DFT results

Cs<sub>2</sub>KNaSe<sub>2</sub> (Ibam) by r2SCAN+rVV10 shifted to the HSE06 gap → n<sub>a</sub>(589 nm) 2.04, refractive index at 589 nm for light polarized along b 2.07, c-axis refractive index at 589 nm 2.03